Computed values

Si-decorated (21-31) twin boundary in hcp Ru, replacing Ru at the most open boundary site, coverage of one solute atom per 0.93 nm² by r²SCAN (remark: this method missed its lab check) => segregation energy relative to a substitutional site in bulk Ru (negative = favorable segregation) -0.56 eV